First-principles data

Within HSEsol, C16H14IN3Te2 (P1) is found to have a calculated VBM–CBM gap of 2.77 eV.
Within HISS, Cu5 Ni4 (I4/mmm, tetragonal) is found to have a calculated VBM–CBM gap of 0.00 eV.
ZnSc2O (R-3m) was studied in HSE12, where its calculated VBM–CBM gap equals 0.00 eV.
Pt2 Se8 Sn1 Zr1 (P1, triclinic) (+2% (001) biaxial strain) was studied in r2SCANh, where its calculated VBM–CBM gap equals 1.19 eV.
Mn1 Ni1 S1 Se1 (Pmm2, orthorhombic) was studied in r2SCAN-L, where its calculated VBM–CBM gap equals 0.00 eV.
Fr2NiF6 (Fm-3m) (-0.75% biaxial strain in the (001) plane) was studied in PBEsol, where its calculated VBM–CBM gap equals 1.55 eV.
Within BLYP, η2-AlCu (C2/m) (+2.25% biaxial strain in the (001) plane, other dimensions held) is found to have a calculated VBM–CBM gap of 0.00 eV. In experiments on unstrained AlCu (C2/m), the band gap is 0 eV (metallic, no gap).
Within rev-vdW-DF2, C7H6N4Te (P-1, triclinic) is found to have a calculated VBM–CBM gap of 1.66 eV.